amorphous InGaZnO4 of low density (5.24 g/cm³), O atom (bonded to 1 In and 3 Zn; 2.96 Å from the defect) at an O vacancy holding one H (charge +1; as H on metal; the missing O was bonded to 1 Ga and 2 Zn; nearest metals Ga at 1.9 Å, Zn at 2.1 Å, Zn at 2.2 Å, Zn at 3.0 Å and Ga at 3.0 Å)
functional: LAK on r2SCAN geometries
remark: such values missed their lab check; a learned potential made the glass; includes a lasting rearrangement of the glass
quadrupole coupling C_Q of ¹⁷O: 1.84 MHz